Calculated properties

Task: estimate the DFT (LDA) result for tetragonal GaAuTe₂ (space group #122).
Answer: volume per atom 28.6 Å3/atom

Task: estimate the DFT-HSE06 result for trigonal CsGeSbI₆ (space group #149) (at 3 GPa).
Answer: volume strain εV -19.31 %

Q: What does DFT-r2SCAN give for Rb4Br2IClF4 (space group Amm2)?
A: The lowest zone-centre optic mode frequency (negative when imaginary) is 38.63 1/cm, the relative permittivity εr (electronic contribution, averaged over directions) is 2.644 and the orientationally averaged refractive index in the long-wavelength limit is 1.626.

Q: What does DFT-PBEsol give for rhombohedral Ir₃RuO₈ (space group #148)?
A: The volume per atom is 9.5 Å3/atom.

Task: estimate the vdW-DF result for triclinic NiSe₆Br₂ (space group #2).
Answer: volume per atom 28.8 Å3/atom

Task: estimate the DFT-PBEsol result for orthorhombic AlIn₄PAs₄ (space group #44).
Answer: polycrystalline transverse sound velocity 2.414 km/s and ΘD (elastic) 269.1 K

Task: estimate the DFT-PBEsol result for orthorhombic As₄Se₃O₄ (space group #38).
Answer: formation energy -0.46 eV atom⁻¹

Q: What does DFT-PBEsol give for rhombohedral In₂Te (space group #166) (at 6 GPa) (remark: without LO-TO splitting)?
A: The highest-frequency Γ mode without LO–TO splitting is 156 1/cm.